{"compound": "Zn7CdS8", "space_group": "P3m1", "method": "DFT-LDA", "ΔHf [eV per atom]": -0.8}
{"compound": "Ti5ZrN6", "space_group": "P-3m1", "method": "DFT (PBE)", "remark": "doubtful", "ΔHf [eV per atom]": -1.7}
{"compound": "rhombohedral LaLuScAlO6", "space_group": "R3", "method": "DFT (PBEsol)", "ΔHf [eV per atom]": -3.3}
{"compound": "tetragonal BaZn2Ga2", "space_group": "P4/nmm", "method": "PW91", "ΔHf [eV per atom]": -0.3}